{"compound": "monoclinic CaYAlGeO6", "space_group": "#7", "method": "hybrid DFT (HSE06)", "calculated E_gap [eV]": 6.31}
{"compound": "CaLaTe2", "space_group": "P4/mmm", "method": "r2SCAN+rVV10", "calculated E_gap [eV]": 0.00}